First-principles data

At the Stillinger-Weber (force field) level, Cd$_2$Zn$_2$S$_3$Te in R3m, rhombohedral (remark: without LO-TO splitting) shows a highest optical phonon frequency at Γ of 439 cm⁻¹.

According to PET-OMat-S (machine-learned potential), the (101) Fe$_2$Pt$_2$Ni$_3$ surface in I4/mmm, tetragonal (thickness t = 7.8 Å) has a surface energy γ of 2.19 J/m².